Computed values

FeZnI₄ in I4̄; HSE06; calculated direct band gap: 3.19 eV; calculated SOC-corrected band gap: 2.96 eV
RhFeCo₂Se₆ in R3; r2SCAN; number of 4p electrons per selenium atom in filled states: 4.4; normalized first moment of the occupied Se 4p projected density of states about E_F: -3.97 eV
Zn₁₂Hf in I4/mmm; r2SCAN; number of 5d electrons per hafnium atom in filled states: 4.0; normalized first moment of the occupied Hf 5d projected density of states about E_F: -2.18 eV; number of 3d electrons per zinc atom in filled states: 10; normalized first moment of the occupied Zn 3d projected density of states about E_F: -8.04 eV
AlBa₃Sb₂O₉ in P3̄m1; r2SCAN; interband ε_2 at 3 eV: 0.23; interband ε_2 at 5 eV: 1.6